We ran r2SCAN on Sr2FeO2F2 (I4/mmm) (-2.4% uniaxial strain along [110]) and found that its lowest zone-centre optic mode frequency (negative when imaginary) is 121.9 1/cm. When Mg3Cd3Se5Te (P3m1, trigonal) (under uniaxial strain of -2.4% in the [0001] direction) is calculated with PBEsol (remark: without LO-TO splitting), the highest-frequency Γ mode without LO–TO splitting is 303 1/cm. We ran r2SCAN on Al5P3AsSb (R3m) and found that its formation energy per atom is -0.6 eV/atom. When Mg3SnTe4 (I-42m, tetragonal) is calculated with r2SCAN, the hole effective mass m_h* harmonically averaged over directions is 0.629 m_0. We ran r2SCAN on TaMoRh6 (P-6m2) and found that its calculated band gap is 0.0 eV. When KHSe (R3m, rhombohedral) is calculated with PET-OMAD-S (machine-learned potential) (remark: without LO-TO splitting), the highest-frequency Γ mode without LO–TO splitting is 2247 1/cm. When Ta3Rh5 (Cmmm, orthorhombic) is calculated with r2SCAN, the near-Fermi-level density of states (DOS, window half-width ≈ 0.2 eV) is 0.713 states/eV per atom. We ran HSE06 on In5Sb3S3 (Pmm2, orthorhombic) (cell parameters taken from In5Sb3Se3) and found that its calculated band gap is 0.3 eV.